Computed values

Q: What does DFT-r2SCAN give for CdCa2AsSb in Cmc21?
A: The harmonic mean of the directional hole effective masses is 0.422 m0.

Q: What does DFT-PBEsol give for LiZnPO4 in I-4?
A: The harmonic mean of the directional hole effective masses is 2.741 m0, the GH is 28.39 GPa, the Hill-averaged Young's modulus is 74.42 GPa, the C11 is 93.10 GPa and the C12 is 40.77 GPa.

Q: What does DFT-PBEsol give for Na2GeSeTe in P21/m (remark: doubtful)?
A: The harmonic mean of the directional hole effective masses is 0.288 m0.

Task: estimate the DFT-r2SCAN result for In4TeS3 in Pm.
Answer: harmonic mean of the directional hole effective masses 0.722 m0, GH 17.16 GPa, Hill-averaged Young's modulus 41.33 GPa, frequency of the highest optical mode at Γ in the computed cell 317.5 cm-1, mixing energy relative to InS and InTe in the Pnnm structure 29.88 meV atom⁻¹ and isotropic Poisson ratio (VRH) 0.204

Task: estimate the DFT-r2SCAN result for PbSrNa2Br6 in R3 (remark: doubtful).
Answer: harmonic mean of the directional hole effective masses 2.412 m0

Task: estimate the PBEsol+D3 result for Zn4STe3 in I-42m.
Answer: harmonic mean of the directional hole effective masses 0.233 m0

Task: estimate the HLE17 result for HfCa2Ba4O8 in I4/mmm (remark: doubtful).
Answer: harmonic mean of the directional hole effective masses 1.141 m0

Q: What does DFT-PBEsol give for CdBaO2 in R-3m?
A: The harmonic mean of the directional hole effective masses is 0.890 m0, the GH is 16.24 GPa, the Hill-averaged Young's modulus is 46.24 GPa, the C11 is 131.6 GPa and the C12 is 101.2 GPa.

Task: estimate the optB88-vdW result for Zn3Cd2S3Se2 in Imm2.
Answer: harmonic mean of the directional hole effective masses 0.279 m0

Q: What does DFT-PBEsol give for CdCu2SiTe3Se in Cm (remark: doubtful: the gap is so narrow that the bands may be inverted)?
A: The harmonic mean of the directional hole effective masses is 0.128 m0.

Q: What does TASK give for ZnHgCd2STe3 in Amm2?
A: The harmonic mean of the directional hole effective masses is 0.234 m0.

Q: What does DFT-r2SCAN give for Al2In2P3Sb in Pmm2 (remark: doubtful)?
A: The harmonic mean of the directional hole effective masses is 0.340 m0.

Task: estimate the TASK result for Zn4MgS4Se in R3m.
Answer: harmonic mean of the directional hole effective masses 0.722 m0

Task: estimate the BLYP result for Tl2PdBr6 in Fm-3m (remark: doubtful).
Answer: harmonic mean of the directional hole effective masses 1.505 m0

Q: What does r²SCAN+rVV10 give for WV2HfO10 in P4 (remark: doubtful)?
A: The harmonic mean of the directional hole effective masses is 0.583 m0.

Task: estimate the DFT-PBEsol result for LiZrIrPb in F-43m.
Answer: harmonic mean of the directional hole effective masses 0.629 m0, GH 63.24 GPa, Hill-averaged Young's modulus 165.0 GPa, C11 193.8 GPa and C12 113.9 GPa

Task: estimate the DFT-PBEsol result for SbAlO2S in P4mm.
Answer: harmonic mean of the directional hole effective masses 0.436 m0

Q: What does MS-B86bl give for Sn3ZrS8 in R-3m?
A: The harmonic mean of the directional hole effective masses is 1.033 m0.

Q: What does DFT-r2SCAN give for Si5GeP8 in Cc (remark: doubtful)?
A: The harmonic mean of the directional hole effective masses is 2.137 m0.

Q: What does LAK give for Ca4P2IBr in P2/m?
A: The harmonic mean of the directional hole effective masses is 0.858 m0.

Task: estimate the rVV10 result for Hf3S5Te in P31m.
Answer: harmonic mean of the directional hole effective masses 0.608 m0, GH 21.68 GPa, Hill-averaged Young's modulus 53.41 GPa, C11 119.2 GPa and C12 23.28 GPa

Q: What does DFT-PBEsol give for Ga4P2AsSb in I-4?
A: The harmonic mean of the directional hole effective masses is 0.143 m0, the GH is 43.98 GPa, the Hill-averaged Young's modulus is 109.3 GPa, the C11 is 112.8 GPa and the C12 is 49.89 GPa.

Q: What does DFT-r2SCAN give for ZnCaSSe in P-4m2 (remark: doubtful)?
A: The harmonic mean of the directional hole effective masses is 1.407 m0.

Task: estimate the GAM result for Pb8SSe3Te4 in R-3m.
Answer: harmonic mean of the directional hole effective masses 0.177 m0